Calculated properties

SiO₂ layer on the (111) surface of silicon, Si atom (bonded to 4 Si at 2.38 to 2.48 Å; 1.4 Å from the defect's centre; 0.4 Å into the Si from the interface) at an O vacancy (charge 0; 1.0 Å into the amorphous SiO2 from the interface) in a stack by HSE06 ΔSCF (remark: atoms' shifts narrowly missed their lab check; one small model of the interface; the frozen core made Si's shifts 12% too large in test molecules) => change in the same atom's Si 2p binding energy on introducing the defect -0.66 eV